Simulation summary

Compound & Symmetry & Case & Method & Result \\
\hline
NiSO4 & Cmcm & - & r2SCAN+U & bulk-to-shear modulus ratio 1.59; longitudinal sound velocity 6.57 km s⁻¹; S-wave velocity V$_S$ 3.84 km s⁻¹; Debye velocity 4.26 km s⁻¹; T$_{Debye}$ 575 K; minimum phonon thermal conductivity 1.6 W/mK \\
orthorhombic cobalt nickel phosphide (CoNiP) & No. 62 & - & r²SCAN & Re ε$_r$ at 633 nm wavelength 2.4; imaginary part of the dielectric constant at a wavelength of 633 nm 22 \\
orthorhombic RbNpSbO$_6$ & No. 74 & 237Np Mössbauer spectrum & r²SCAN & Np isomer shift relative to NpAl$_2$ -62 mm/s \\
trigonal AlGeTe$_3$ & No. 162 & - & r2SCAN+rVV10 & electron effective mass 0.39 m_e \\
tetragonal barium platinum zinc germanide (Ba$_2$Pt$_4$ZnGe$_3$) & No. 115 & - & r²SCAN & CIE L* 78; colour parameter a* -5; b* (CIELAB color) 10; chroma (C*$_{ab}$) 11 \\
trigonal barium scandium titanium oxide (Ba$_3$ScTi$_2$O$_8$) & No. 164 & - & r2SCAN+U & Ba 5p orbital occupancy per atom 5.9; band center ε_5p − E$_F$ of occupied Ba states -15.03 eV; Sc 3d orbital occupancy per atom 1.3; band center ε_3d − E$_F$ of occupied Sc states -5.81 eV; Ti 3d orbital occupancy per atom 2.2; band center ε_3d − E$_F$ of occupied Ti states -6.13 eV \\
tetragonal Zn-Ga-Bi compound Zn$_2$Ga$_2$Bi & No. 139 & - & r²SCAN & ρ × λ (worst axis) 17.0 ×10⁻¹⁶ Ω m² \\
triclinic C$_{20}$H$_{26}$MnN$_4$O$_{12}$S$_2$ & No. 2 & - & r2SCAN+rVV10 & elastic stiffness constant C$_{11}$ 38.1 GPa; elastic stiffness constant C$_{12}$ 10.6 GPa; elastic stiffness constant C$_{13}$ 17.9 GPa; elastic stiffness constant C$_{22}$ 44.0 GPa; elastic stiffness constant C$_{23}$ 31.2 GPa; elastic stiffness constant C$_{33}$ 66.9 GPa \\